- hexagonal boron nitride: vdW-DF-cx net magnetic moment μ 0.0 Bohr magnetons per atom